DFT results

- m-hafnium(IV) oxide, O-site C next to Hf-site Ti, charge +1, spin 1/2, on the O site with 3 Hf at a mean 2.08 Å, about C1 symmetry, nucleus: Hf with 7 O at 2.02 to 2.34 Å, 3.12 Å from the atom with the most spin: HSE06 (remark: this charge is never the stable one) spin-up minus spin-down electron count in the atom's Voronoi cell 0.014 electrons, s contribution to the site's PAW-sphere spin magnetisation 0.001 electrons, net p-electron spin within the atom's projector augmented-wave sphere 0.001 electrons, d contribution to the site's PAW-sphere spin magnetisation 0.012 electrons